r2SCAN run on InAg3Ca3 (C2/m) finished: DOS at the Fermi level = 0.57 per eV per atom
r2SCAN run on Ga3Au2La2 (C2/m) finished: DOS at the Fermi level = 0.58 per eV per atom
r2SCAN run on Zn5Sr2Si3 (P4mm) finished: DOS at the Fermi level = 0.25 per eV per atom
r2SCAN run on Au7Cu5La (Imm2) finished: DOS at the Fermi level = 0.30 per eV per atom
r2SCAN run on MnCoP2 (Pmc21) finished: DOS at the Fermi level = 0.41 per eV per atom
r2SCAN run on CrMgB4 (P6/mmm) finished: DOS at the Fermi level = 0.28 per eV per atom
r2SCAN run on Pt8As (I4/mmm) finished: DOS at the Fermi level = 1.03 per eV per atom
r2SCAN run on Ta2Cr2CoNi (Amm2) finished: DOS at the Fermi level = 0.96 per eV per atom
r²SCAN+rVV10 run on InY6Se3 (P2_1/m) finished: DOS at the Fermi level = 0.51 per eV per atom
r2SCAN run on GaMnAg2S4 (I-4) finished: DOS at the Fermi level = 0.43 per eV per atom
r2SCAN run on Rh12Y2Ge7 (P-6) finished: DOS at the Fermi level = 0.34 per eV per atom
r2SCAN run on Ga2CuMg (R3m) finished: DOS at the Fermi level = 0.21 per eV per atom
r2SCAN run on CoYbEu2C4 (C2/m) finished: DOS at the Fermi level = 0.58 per eV per atom
r2SCAN run on SnNb2Ta (Ama2) finished: DOS at the Fermi level = 1.23 per eV per atom
r2SCAN run on VNb3Ta (C2/m) finished: DOS at the Fermi level = 1.07 per eV per atom
r2SCAN run on SnNi4La2As3 (P-4m2) finished: DOS at the Fermi level = 0.55 per eV per atom
r2SCAN run on LaNbRuGe2 (I-4m2) finished: DOS at the Fermi level = 0.66 per eV per atom
r²SCAN+U run on AgNiAuO4 (Imma) finished: DOS at the Fermi level = 0.38 per eV per atom
r2SCAN run on BaIr2Sn4 (Pnma) finished: DOS at the Fermi level = 0.31 per eV per atom
r²SCAN+rVV10 run on Ca2CeN2 (R-3m) finished: DOS at the Fermi level = 0.58 per eV per atom
r2SCAN run on Pt6PaLi (P4/mmm) finished: DOS at the Fermi level = 0.70 per eV per atom
r2SCAN run on ZnFeTi (I4mm) finished: DOS at the Fermi level = 0.68 per eV per atom
r2SCAN run on GaCuIrMn (F-43m) finished: DOS at the Fermi level = 0.29 per eV per atom
r2SCAN run on Zn5Au6Pd (Cmmm) finished: DOS at the Fermi level = 0.29 per eV per atom
r2SCAN run on In3Au5 (Cmcm) finished: DOS at the Fermi level = 0.27 per eV per atom
r2SCAN run on AgCaSi2 (Cmcm) finished: DOS at the Fermi level = 0.22 per eV per atom
r²SCAN+rVV10 run on TlRb4Br6 (P4/mnc) finished: DOS at the Fermi level = 0.13 per eV per atom
r2SCAN run on Ir6Fe5Cr (Immm) finished: DOS at the Fermi level = 0.43 per eV per atom
r²SCAN+rVV10 run on CuAg4Se4 (P1) finished: DOS at the Fermi level = 0.30 per eV per atom
r2SCAN run on Zr11Sc (P6/mmm) finished: DOS at the Fermi level = 0.87 per eV per atom
r2SCAN run on Ru2AuAl3 (Cmmm) finished: DOS at the Fermi level = 0.17 per eV per atom
r2SCAN run on Pd2Ca13 (P-1) finished: DOS at the Fermi level = 0.93 per eV per atom